Simulation summary

Crystal; Case; Theory; Remark; Transition-state energy, ETS, with the bare neutral site and H2 in the gas phase as the energy zero [eV]; Energy change from the isolated neutral site and gaseous H2 to the final state [eV]
a regular Si-O bond near the interface of HfO2/nitrided SiO2 on Si(001); 1.4 Å into the amorphous SiO2 from interface 2, the first interface of SiO2 with HfO2, total charge 0, reaction: Si-O + H2 → Si-H + H-O; HSE06; "one path at one site in one model; an end point may not be fully relaxed; not checked against measurements"; 2.27; 1.69